Computed values

Crystal, System, Method, Remark, Result
gas-phase reaction Se(NiPr2)2 → SeH(NiPr2) + iPrN=CMe2, -, CCSD(T)//PBE0-D3(BJ), not checked against measurements, reaction enthalpy at 298 K 19.0 kJ mol⁻¹
gas-phase oxidative addition of H2O to PtCl2(CO) to form PtH(OH)Cl2(CO), -, r2SCAN-D4//ωB97X-D3(BJ), the same calculation in ωB97M-V missed its lab check on transition metals' reaction enthalpies, enthalpy of reaction at 298 K 28.6 kJ mol⁻¹
homogeneous gas reaction SiHCl3 + SiH3 → SiHCl2 + SiH3Cl (abstraction route), -, CCSD(T)//ωB97X-D3(BJ), -, enthalpy of reaction at 298 K 9.7 kJ mol⁻¹
gas-phase reaction MoH2Cp2 + Si(OH)(NH2)3 → MoH2(OSi(NH2)3)Cp + CpH, second reactant: a molecular model of a silanol on nitride; surface modeled: silicon nitride, PBE0-D3(BJ)//ωB97X-D3(BJ), not checked against measurements, enthalpy of reaction at 298 K 138.8 kJ mol⁻¹